Calculated properties

We ran r2SCAN+rVV10 on one Co adatom at the triangular-microfaceted B step of the Au(111) surface and found that its total-energy difference, adatom at the base of the step minus adatom on the terrace is -0.783 eV.